Computed values

* interstitially incorporated Na in amorphous La2O3, E_F = (E_VBM + E_CBM)/2: r2SCAN+rVV10 on r2SCAN geometries (remark: not checked against measurements; a learned potential made the glass) ground-state charge state 1 e
* interstitially incorporated Sr in amorphous SiO2, E_F = (E_VBM + E_CBM)/2: HSE06 on r2SCAN geometries (remark: not checked against measurements; a learned potential made the glass) ground-state charge state 2 e
* a-C:H (36% H) containing one added Ga atom, E_F = (E_VBM + E_CBM)/2: r2SCAN+rVV10 on r2SCAN geometries (remark: not checked against measurements; the glass is a bond-switching model; no lower charge was tried; charge or spin leaves the guest in some cells) ground-state charge state 0.00 e
* interstitial Al atom in Si-rich hydrogenated amorphous silicon nitride (a-SiN:H) containing 13 at.% H, E_F = (E_VBM + E_CBM)/2: PBEsol on r2SCAN geometries (remark: not checked against measurements; the glass is a bond-switching model) ground-state charge state 1 e
* GaAs (gallium monoarsenide) (No. 216), Ga-site C at the 30° As-core Shockley partial, Burgers vector 1/6⟨112⟩, line along ⟨110⟩, glide plane (111), core structure: glide set, with its core atoms paired along the line, one defect per 16.0 Å of line: HSE06 on r2SCAN geometries (remark: not checked against measurements) lowest-formation-energy charge state in the dislocation core, E_F at midgap 0.00 e, thermodynamically stable defect charge state in bulk, midgap Fermi level 1 e, charge transition level ε(+1/0) at the dislocation core, relative to the bulk VBM 0.64 eV, charge transition level ε(0/-1) at the dislocation core, relative to the bulk VBM 0.74 eV, charge transition level ε(+1/0) in the bulk, relative to the VBM 1.20 eV, charge transition level ε(0/-1) in the bulk, relative to the VBM 1.21 eV
* Al atom inserted into amorphous SiBCN containing 8% H, E_F = (E_VBM + E_CBM)/2: DD-PBE0 on r2SCAN geometries (remark: not checked against measurements; the glass is a bond-switching model; the guest binds to a flaw of the glass in some cells) ground-state charge state 1 e
* GaN (P63mc), Ti on Ga's site at the threading screw (c-type) dislocation, Burgers vector [0001], line along [0001], lowest core structure found, one defect per 10.4 Å of line: HSE06 on r2SCAN geometries (remark: not checked against measurements) lowest-formation-energy charge state in the dislocation core, E_F at midgap 1 e, thermodynamically stable defect charge state in bulk, midgap Fermi level 1 e, charge transition level ε(+1/0) at the dislocation core, relative to the bulk VBM 2.79 eV, charge transition level ε(0/-1) at the dislocation core, relative to the bulk VBM 2.88 eV, charge transition level ε(+1/0) in the bulk, relative to the VBM 2.94 eV
* interstitially incorporated Al in amorphous HfO2, E_F = (E_VBM + E_CBM)/2: DD-PBE0 on r2SCAN geometries (remark: not checked against measurements; a learned potential made the glass) ground-state charge state 3 e
* an extra Mo atom in amorphous SiOCN with 11% H, Fermi level at mid-gap: r²SCAN (remark: not checked against measurements; the glass is a bond-switching model; no lower charge was tried) ground-state charge state 0.00 e
* Sc-atom interstitial in amorphous SiCN:H film material with hydrogen concentration of 39 at.%, E_F = (E_VBM + E_CBM)/2: r²SCAN (remark: not checked against measurements; the glass is a bond-switching model) ground-state charge state 1 e
* SiC (carborundum) (No. 216), C vacancy at the Si core of the Lomer edge dislocation, Burgers vector 1/2⟨110⟩, line along ⟨110⟩, glide plane (001), core structure: 5/7 ring, one defect per 12.3 Å of line: HSE06 on r2SCAN geometries (remark: not checked against measurements; the crystal between the cell's cores is strongly sheared) lowest-formation-energy charge state in the dislocation core, E_F at midgap 2 e, thermodynamically stable defect charge state in bulk, midgap Fermi level 2 e, charge transition level ε(+2/0) at the dislocation core, relative to the bulk VBM 1.43 eV, charge transition level ε(+2/+1) in the bulk, relative to the VBM 1.75 eV, charge transition level ε(+1/0) in the bulk, relative to the VBM 1.82 eV
* InP (indium monophosphide) (No. 216), In-site Be at the 30° P-core Shockley partial, Burgers vector 1/6⟨112⟩, line along ⟨110⟩, glide plane (111), core structure: glide set, with its core atoms paired along the line, one defect per 16.7 Å of line: HSE06 on r2SCAN geometries (remark: not checked against measurements) lowest-formation-energy charge state in the dislocation core, E_F at midgap -1 e, thermodynamically stable defect charge state in bulk, midgap Fermi level -1 e
* interstitially incorporated Al in amorphous Na2Si2O5, E_F = (E_VBM + E_CBM)/2: DD-PBE0 on r2SCAN geometries (remark: not checked against measurements; a learned potential made the glass) ground-state charge state 3 e
* interstitially incorporated Ru in amorphous InGaZnO4, E_F = (E_VBM + E_CBM)/2: r2SCAN+rVV10 on r2SCAN geometries (remark: not checked against measurements; a learned potential made the glass; the cell was lower at charge +3, which isn't counted) ground-state charge state 4 e
* an extra Cu atom in amorphous Si3N4, Fermi level at mid-gap: r²SCAN (remark: not checked against measurements; a learned potential made the glass; the guest binds to a flaw of the glass in some cells) ground-state charge state 1 e
* interstitial Cu impurity in carbon-doped silicon oxide (SiCOH) with 2 CH3 per 3 Si, E_F = (E_VBM + E_CBM)/2: HSE06 on r2SCAN geometries (remark: not checked against measurements; the glass is a bond-switching model) ground-state charge state 1 e
* Zn-atom interstitial in amorphous SiCN:H film material with hydrogen concentration of 39 at.%, E_F = (E_VBM + E_CBM)/2: PBEsol on r2SCAN geometries (remark: not checked against measurements; the glass is a bond-switching model; no lower charge was tried) ground-state charge state 0.00 e
* an extra Zn atom in amorphous Al3O3N, Fermi level at mid-gap: r²SCAN (remark: not checked against measurements; a learned potential made the glass) ground-state charge state 2 e
* interstitially incorporated Ru in amorphous GeSe2, E_F = (E_VBM + E_CBM)/2: r2SCAN+rVV10 on r2SCAN geometries (remark: not checked against measurements; a learned potential made the glass; the guest binds to a flaw of the glass in some cells) ground-state charge state 0.00 e
* interstitially incorporated Al in amorphous La2Si2O7, E_F = (E_VBM + E_CBM)/2: HSE06 on r2SCAN geometries (remark: not checked against measurements; a learned potential made the glass) ground-state charge state 3 e
* interstitially incorporated Ru in amorphous Hf2Si2O5N2, E_F = (E_VBM + E_CBM)/2: r2SCAN+rVV10 on r2SCAN geometries (remark: not checked against measurements; a learned potential made the glass) ground-state charge state 1 e
* extra Tl atom in organosilicate glass (SiCOH) with CH2 as a quarter of its bridges, E_F = (E_VBM + E_CBM)/2: DD-PBE0 on r2SCAN geometries (remark: not checked against measurements; the glass is a bond-switching model) ground-state charge state 1 e
* Ru dissolved interstitially in amorphous silicon nitride SiN:H with 20% H, E_F = (E_VBM + E_CBM)/2: r2SCAN+rVV10 on r2SCAN geometries (remark: not checked against measurements; the glass is a bond-switching model) ground-state charge state 0.00 e
* Y-atom interstitial in amorphous SiCN:H film material with hydrogen concentration of 39 at.%, E_F = (E_VBM + E_CBM)/2: HSE06 on r2SCAN geometries (remark: not checked against measurements; the glass is a bond-switching model) ground-state charge state 1 e
* C (carbon) (No. 227), B dopant on the C lattice site at the positive (interstitial) Frank partial, Burgers vector 1/3⟨111⟩, line along ⟨110⟩, fault plane (111), core structure: 5/7 ring, with every atom fourfold, one defect per 10.1 Å of line: HSE06 on r2SCAN geometries (remark: not checked against measurements) lowest-formation-energy charge state in the dislocation core, E_F at midgap -1 e, thermodynamically stable defect charge state in bulk, midgap Fermi level -1 e, charge transition level ε(+1/0) at the dislocation core, relative to the bulk VBM 0.61 eV, charge transition level ε(0/-1) at the dislocation core, relative to the bulk VBM 0.66 eV
* isolated Ga atom dissolved in a-SiOₓ of composition x = 1.5, E_F = (E_VBM + E_CBM)/2: r²SCAN (remark: not checked against measurements; the glass is a bond-switching model) ground-state charge state 1 e
* Al atom inserted into amorphous SiOCN containing 11% H, E_F = (E_VBM + E_CBM)/2: r2SCAN+rVV10 on r2SCAN geometries (remark: not checked against measurements; the glass is a bond-switching model) ground-state charge state 1 e
* Si (Fd-3m), Te on Si's site at the 90° Shockley partial, Burgers vector 1/6⟨112⟩, line along ⟨110⟩, glide plane (111), core structure: glide set, with the double-period reconstruction, one defect per 15.4 Å of line: HSE06 on r2SCAN geometries (remark: not checked against measurements) lowest-formation-energy charge state in the dislocation core, E_F at midgap 1 e, thermodynamically stable defect charge state in bulk, midgap Fermi level 2 e, charge transition level ε(+2/+1) at the dislocation core, relative to the bulk VBM 0.34 eV, charge transition level ε(+1/0) at the dislocation core, relative to the bulk VBM 0.66 eV, charge transition level ε(+2/+1) in the bulk, relative to the VBM 0.76 eV, charge transition level ε(+1/0) in the bulk, relative to the VBM 1.03 eV
* interstitial Mg in organosilicate glass (SiCOH) where methyl groups number one-third of the Si atoms, E_F = (E_VBM + E_CBM)/2: DD-PBE0 on r2SCAN geometries (remark: not checked against measurements; the glass is a bond-switching model) ground-state charge state 2 e
* interstitially incorporated K in amorphous WO3, E_F = (E_VBM + E_CBM)/2: DD-PBE0 on r2SCAN geometries (remark: not checked against measurements; a learned potential made the glass) ground-state charge state 1 e
* interstitially incorporated Cu in amorphous Hf2Si2O5N2, E_F = (E_VBM + E_CBM)/2: r2SCAN+rVV10 on r2SCAN geometries (remark: not checked against measurements; a learned potential made the glass) ground-state charge state 1 e
* interstitially incorporated Li in amorphous SnO2, E_F = (E_VBM + E_CBM)/2: r2SCAN+rVV10 on r2SCAN geometries (remark: not checked against measurements; a learned potential made the glass) ground-state charge state 1 e